First-principles data

Compound; System; Theory; Remark; Result
the reaction HCOOH* → HCO* + OH* on Ru(0001) precovered with 1.3 hfac per nm²; 1.59 nm² cell, hfac: hexafluoroacetylacetonate; rev-vdW-DF2; "this method missed its lab check on clean surfaces' barriers; an adsorbed state may be short-lived"; barrier height from the adsorbed reactant to the transition state 0.40 eV
the reaction PtO(cod)* → PtO* + cod* on Pt(111); cod: 1,5-cyclooctadiene; rev-vdW-DF2; "this method missed its lab check; a much lower path may exist; DFT didn't follow the whole path"; barrier height from the adsorbed reactant to the transition state 1.79 eV
N₂H₄* dissociation to NH₂NH* + H* on F/Rh(111) with 11.9 F atoms/nm²; simulation cell of 1.01 nm² in the surface plane; r²SCAN+rVV10//rev-vdW-DF2; "the same calculation in rev-vdW-DF2 missed its lab check on clean surfaces' barriers; a lower path, on which other bonds change too, may exist; the slab's lower magnetic state isn't used"; "barrier height from the adsorbed reactant to the transition state 2.47 eV; reverse reaction barrier with respect to separately adsorbed products 1.22 eV; change in apparent activation energy relative to the clean surface, both measured from the gas phase -0.16 eV"
splitting of SiI₃N(CH₃)₂* into N(CH₃)₂* and SiI₃* on the Mo₅Si₃(110) surface with silicon as the outermost layer; -; rev-vdW-DF2; "this method missed its lab check; the path may rise further; only an estimate, as no saddle converged"; "barrier height from the adsorbed reactant to the transition state 0.03 eV; ETS − E(gas-phase reactant) -1.00 eV"
fragmentation of surface-bound SiCl₃CH₂CHCH₂ into CH₂CHCH₂ and SiCl₃ adsorbates on NiSi(010) (Ni and Si in the terminating layer, unit cell edges b < a < c); -; rev-vdW-DF2; "this method missed its lab check; DFT didn't follow the whole path"; "barrier height from the adsorbed reactant to the transition state 0.90 eV; ETS − E(gas-phase reactant) -1.19 eV"
(CH₃)₂NNH₂(ads) → N(CH₃)₂(ads) + NH₂(ads) on Br-covered Mo(110), initial Br coverage 5.3 atoms nm⁻²; simulation cell of 1.12 nm² in the surface plane; r²SCAN+rVV10//rev-vdW-DF2; "the same calculation in rev-vdW-DF2 missed its lab check on clean surfaces' barriers; the layer rearranges into a higher form than its reference, and a lower one may exist"; "barrier height from the adsorbed reactant to the transition state 0.51 eV; change in apparent activation energy relative to the clean surface, both measured from the gas phase 0.79 eV"
reaction IrO(Cp)* → Ir(Cp)* + O* on Ir(100); -; optB88-vdW//rev-vdW-DF2; "the same calculation in rev-vdW-DF2 missed its lab check; an adsorbate's ring lies on the surface, and has nearly left its metal"; barrier height from the adsorbed reactant to the transition state 0.58 eV
reaction HfCpNCl2* → HfCpNCl* + Cl* on Hf/N-terminated HfN(100); -; RPBE//rev-vdW-DF2; -; barrier height from the adsorbed reactant to the transition state 0.08 eV
the reaction SiHF3* → SiHF2* + F* on Co/Si-terminated CoSi2(110); -; rev-vdW-DF2; "this method missed its lab check; it probably has a faster way to split"; "barrier height from the adsorbed reactant to the transition state 0.94 eV; ETS − E(gas-phase reactant) 0.72 eV"
cleavage of Si₂Cl₆* into SiCl₂SiCl₃* and Cl* on CoSi(100) with Co/Si termination and 1.9 preadsorbed Cp per nm²; simulation cell of 1.56 nm² in the surface plane; r²SCAN+rVV10//rev-vdW-DF2; "the same calculation in rev-vdW-DF2 missed its lab check on clean surfaces' barriers; the slab's lower magnetic state isn't used"; "barrier height from the adsorbed reactant to the transition state 0.16 eV; ETS − E(gas-phase reactant) -1.82 eV"
SiH₃CH₃* dissociation to SiH₂CH₃* + H* on the Ru/Si termination of CsCl-type RuSi(110), Cl-precovered at 7.2 nm⁻²; simulation cell of 0.97 nm² in the surface plane; optB88-vdW//rev-vdW-DF2; "the same calculation in rev-vdW-DF2 missed its lab check on clean surfaces' barriers; the layer rearranges into a higher form than its reference, and a lower one may exist; the surface itself rearranges"; barrier height from the adsorbed reactant to the transition state 0.47 eV
dissociation of adsorbed RuH₂ into adsorbed RuH and H on the Al/Ru-terminated RuAl(110) surface; -; optB88-vdW//rev-vdW-DF2; the same calculation in rev-vdW-DF2 missed its lab check; barrier height from the adsorbed reactant to the transition state 0.26 eV
the reaction AlClI2* → AlI2* + Cl* on Al/Cu-terminated η2-CuAl(001) (axes b < c < a); -; rev-vdW-DF2; this method missed its lab check; "barrier height from the adsorbed reactant to the transition state 0.31 eV; ETS − E(gas-phase reactant) -2.13 eV"
reaction Al(CH3CH(CH2)CH3)I* → Al(CH3CH(CH2)CH3)* + I* on Al/Cu-terminated θ-CuAl2(101); -; optB88-vdW//rev-vdW-DF2; the same calculation in rev-vdW-DF2 missed its lab check; barrier height from the adsorbed reactant to the transition state 0.32 eV
CH₃N(CH₂)CH₂CH₂N(CH₃)CH₃* → CH₃N(CH)CH₂CH₂N(CH₃)CH₃* + H* on the Al-terminated Ni₂Al₃(101̄1) surface; -; rev-vdW-DF2; "this method missed its lab check; the barrier may be too low, as DFT didn't follow the whole path"; barrier height from the adsorbed reactant to the transition state 1.22 eV
decomposition of SiH₃N(CH₃)₂* to SiH₂N(CH₃)₂* + H* over silicon-terminated NiSi₂(111) with preadsorbed chlorine (8.7 atoms/nm²); simulation cell of 1.15 nm² in the surface plane; rev-vdW-DF2; "this method missed its lab check on clean surfaces' barriers; the surface itself rearranges; the layer rearranges into a higher form than its reference, and a lower one may exist"; "barrier height from the adsorbed reactant to the transition state 1.34 eV; ETS − E(gas-phase reactant) 0.95 eV"